DFT results

Formula; Symmetry; System; Theory; Remark; Energy relative to the R-3m order [meV/atom]
Ba2PdS; P4/mmm, tetragonal; -; DFT (LDA); doubtful: it includes the strain energy of another functional's geometry; -21.69
Au2SnSb; P4/mmm, tetragonal; -; PET-OMAD-S (machine-learned potential); -; -5.210
ordered Hf0.75Zr0.25S2; C2/m, monoclinic; -; HSE06+D3; -; 0.010
ScZrP2; Fd-3m, cubic; -; BLYP; doubtful: it includes the strain energy of another functional's geometry; 0.012
ordered Sn0.5Ge0.5Se; P4/mmm, tetragonal; -; hybrid DFT (HSE06); doubtful: it includes the strain energy of another functional's geometry; 9.016
TiAg; Imma, orthorhombic; -; rev-vdW-DF2; doubtful: it includes the strain energy of another functional's geometry; 11.39
Ba2Ir3Pt; C2/c, monoclinic; -; BLYP; doubtful: it includes the strain energy of another functional's geometry; -1.277
La2AsBi; P4/mmm, tetragonal; -; DFT (PBEsol); -; 55.30
CuInSe2; C2/m, monoclinic; ordering with P2/m symmetry, 50% of pairs unlike; GAM; doubtful: it includes the strain energy of another functional's geometry; -0.012
ordered NaBr0.5I0.5; Imma, orthorhombic; -; DFT (r2SCAN); -; 5.939
IrCo2PdGa4; C2/m, monoclinic; C2/m atomic arrangement; HSEsol; doubtful: it includes the strain energy of another functional's geometry; 2.004
Sb2AsTe; P2/m, monoclinic; ordering with P2/m symmetry, 67% of pairs unlike; PET-MAD-S 1.6 (machine-learned potential); doubtful; 64.57